{"formula": "MgGa2SiN4", "sg": "I-42m", "case": "temperature: 300", "xc": "hybrid DFT (HSE06)", "phonon thermal conductivity along c at room temperature from Boltzmann transport calculations with the HSE06 hybrid functional [W m-1 K-1]": 82.01}
{"formula": "orthorhombic aluminum antimonate", "sg": "Cmmm, No. 65", "case": "temperature: 300", "xc": "hybrid DFT (HSE06)", "phonon thermal conductivity along c at room temperature from Boltzmann transport calculations with the HSE06 hybrid functional [W m-1 K-1]": 58.04}
{"formula": "rhombohedral CoAlO3", "sg": "R-3, No. 148", "case": "temperature: 300", "xc": "hybrid DFT (HSE06)", "phonon thermal conductivity along c at room temperature from Boltzmann transport calculations with the HSE06 hybrid functional [W m-1 K-1]": 42.86}
{"formula": "CuAlSi2As4", "sg": "Pc", "case": "temperature: 300", "xc": "hybrid DFT (HSE06)", "phonon thermal conductivity along c at room temperature from Boltzmann transport calculations with the HSE06 hybrid functional [W m-1 K-1]": 22.85}
{"formula": "α-bismuth tetratitanate", "case": "temperature: 300", "xc": "hybrid DFT (HSE06)", "phonon thermal conductivity along c at room temperature from Boltzmann transport calculations with the HSE06 hybrid functional [W m-1 K-1]": 2.33}
{"formula": "orthorhombic BaLuAgTe3", "sg": "Cmcm, No. 63", "case": "temperature: 300", "xc": "hybrid DFT (HSE06)", "phonon thermal conductivity along c at room temperature from Boltzmann transport calculations with the HSE06 hybrid functional [W m-1 K-1]": 0.95}
{"formula": "orthorhombic lead metaniobate", "sg": "Pbcn, No. 60", "case": "temperature: 300", "xc": "hybrid DFT (HSE06)", "phonon thermal conductivity along c at room temperature from Boltzmann transport calculations with the HSE06 hybrid functional [W m-1 K-1]": 2.26}
{"formula": "tetragonal LaAcAl2O6", "sg": "P4/mmm, No. 123", "case": "temperature: 300", "xc": "hybrid DFT (HSE06)", "phonon thermal conductivity along c at room temperature from Boltzmann transport calculations with the HSE06 hybrid functional [W m-1 K-1]": 11.01}
{"formula": "tetragonal ZnGa2GeN4", "sg": "I-42m, No. 121", "case": "temperature: 300", "xc": "hybrid DFT (HSE06)", "phonon thermal conductivity along c at room temperature from Boltzmann transport calculations with the HSE06 hybrid functional [W m-1 K-1]": 89.98}
{"formula": "orthorhombic Ir4Ga8Si", "sg": "Cmce, No. 64", "case": "temperature: 300", "xc": "hybrid DFT (HSE06)", "phonon thermal conductivity along c at room temperature from Boltzmann transport calculations with the HSE06 hybrid functional [W m-1 K-1]": 4.61, "κL enhancement of the isotopically pure crystal over natural abundance at room temperature in HSE06 [%]": 0.4}
{"formula": "monoclinic SnONH", "sg": "P21/m, No. 11", "case": "temperature: 300", "xc": "HSE06+D3", "phonon thermal conductivity along c at room temperature from Boltzmann transport calculations with the HSE06 hybrid functional [W m-1 K-1]": 17.51}
{"formula": "AlRhO3", "sg": "R3m", "case": "temperature: 300", "xc": "hybrid DFT (HSE06)", "phonon thermal conductivity along c at room temperature from Boltzmann transport calculations with the HSE06 hybrid functional [W m-1 K-1]": 47.36}
{"formula": "CoAl3O6", "sg": "R3", "case": "temperature: 300", "xc": "hybrid DFT (HSE06)", "phonon thermal conductivity along c at room temperature from Boltzmann transport calculations with the HSE06 hybrid functional [W m-1 K-1]": 38.11}
{"formula": "triclinic Ba2SrAg3Cu3Si3Te12", "sg": "P1, No. 1", "case": "temperature: 300", "xc": "hybrid DFT (HSE06)", "phonon thermal conductivity along c at room temperature from Boltzmann transport calculations with the HSE06 hybrid functional [W m-1 K-1]": 0.38}
{"formula": "rhombohedral NaY2Hf4C2N5", "sg": "R-3m, No. 166", "case": "temperature: 300", "xc": "hybrid DFT (HSE06)", "phonon thermal conductivity along c at room temperature from Boltzmann transport calculations with the HSE06 hybrid functional [W m-1 K-1]": 3.38}
{"formula": "orthorhombic Na3Au5S4", "sg": "Ccc2, No. 37", "case": "temperature: 300", "xc": "hybrid DFT (HSE06)", "phonon thermal conductivity along c at room temperature from Boltzmann transport calculations with the HSE06 hybrid functional [W m-1 K-1]": 0.51}